Compound  Theory  d_min(Ru–Al), adsorbate Ru to surface Al [Å]  Shortest bond from adsorbate Ru to surface Ru [Å]  d_min(C–Ru), adsorbate C to surface Ru [Å]  d_min(C–Al), adsorbate C to surface Al [Å]  d_min(O–Ru), adsorbate O to surface Ru [Å]  d_min(Cl–Ru), adsorbate Cl to surface Ru [Å]
RuHCl(CO)3/RuAl(110) with mixed Al/Ru termination  rev-vdW-DF2  2.58  2.71  2.00  2.33  2.24  2.51